First-principles data

1. monoclinic sodium nickelate, u: 13.0, double counting: following, bands: pbesol, kelvin: 600: PBEsol+DMFT at 600 K with U = 13 eV minimum of the magnetic-ion character at the VBM and at the CBM (DMFT, 0 if gapless or if the gap is set by a wide band) 0.00 %